{"compound": "tetragonal rutile tin(IV) oxide", "system": "substitutional magnesium on the tin site (MgSn), charge -1, spin 1/2, about Cs symmetry, nucleus: Sn with 6 O at 2.06 to 2.07 Å, 4.82 Å from the atom with the most spin, mean of 2 alike", "method": "r²SCAN on HSE06 geometries", "remark": "the isotropic part lacks core polarization", "Fermi contact term of the ¹¹⁹Sn hyperfine interaction [MHz]": 22.4, "anisotropic ¹¹⁹Sn hyperfine coupling constant b (A∥ = a + 2b) [MHz]": -0.39}